Computed values

| Crystal | Space group | Functional | Result |
|---|---|---|---|
| NbRh$_{2}$Pd | No. 123 | r²SCAN | average Nb Bader charge 1.50 e; average Rh Bader charge -0.51 e; average Pd Bader charge -0.48 e |
| ordered MgIn$_{0.5}$Ga$_{2.5}$ | No. 55 | r²SCAN | average Mg Bader charge 1.56 e; average In Bader charge -0.37 e; average Ga Bader charge -0.55 e |